Simulation summary

[PBEsol] orthorhombic La3Sc (space group Imm2, No. 44), (100) face, 5.4 Å thick film: surface formation energy = 0.95 J/m2
[PET-MAD-S 1.6 (machine-learned potential)] alpha-RbAlF4 (space group P4/mbm, No. 127), (100) face, 5.2 Å thick film: surface formation energy = 0.52 J/m2
[PBEsol] Mo2C (space group Pbcn), (001) surface, 5.2 Å film: surface formation energy = 3.17 J/m2
[PBEsol] orthorhombic-I HfO2 (space group Pbca), (001) surface, 5.0 Å film: surface formation energy = 1.68 J/m2
[PBE] CdAs2O6 (space group P-31m), (11-20) surface, 4.9 Å film (remark: doubtful: it includes the strain energy of another functional's geometry): surface formation energy = 0.65 J/m2
[PET-OMAD-S (machine-learned potential)] wurtzite AlN (space group P63mc), (11-20) surface, 11.0 Å film: surface formation energy = 2.37 J/m2
[SevenNet-0 (machine-learned potential)] trigonal Cu2InGaO4 (space group P-3m1, No. 164), (11-20) face, 4.8 Å thick film: surface formation energy = 0.70 J/m2
[PBE] PbPd2As2 (space group P4/nmm), (100) surface, 4.4 Å film: surface formation energy = 0.36 J/m2
[PET-OMAD-S (machine-learned potential)] tetragonal Ti2AuCu (space group P4mm, No. 99), (110) face, 6.8 Å thick film: surface formation energy = 1.77 J/m2
[MACE-MPA-0 (machine-learned potential)] trigonal In6PN5 (space group P31m, No. 157), (10-10) face, 5.5 Å thick film: surface formation energy = 1.18 J/m2
[LDA] tetragonal InGaTe5 (space group I-4, No. 82), (100) face, 11.9 Å thick film (remark: doubtful: it includes the strain energy of another functional's geometry): surface formation energy = 0.32 J/m2
[r²SCAN] dhcp Al (space group P63/mmc, No. 194), (0001) face, 11.6 Å thick film: surface formation energy = 0.94 J/m2 [measured: Al (Fm-3m): mean surface energy = 1.14 J/m² (in ultra high vacuum or helium)]
[MACE-MPA-0+D3(BJ) (machine-learned potential)] monoclinic ordered Cd0.5Zn0.5O (space group Cm, No. 8), (010) face, 8.6 Å thick film: surface formation energy = 1.02 J/m2
[PBE] Sc4GaN5 (space group C2/m), (110) surface, 8.9 Å film (remark: doubtful: it includes the strain energy of another functional's geometry): surface formation energy = 2.50 J/m2
[MACE-MPA-0 (machine-learned potential)] delafossite CuScO2 (space group R-3m, No. 166), (10-10) face, 5.5 Å thick film: surface formation energy = 1.21 J/m2
[LDA] cubic InN (space group F-43m, No. 216), (110) face, 7.1 Å thick film (remark: doubtful: it includes the strain energy of another functional's geometry): surface formation energy = 1.53 J/m2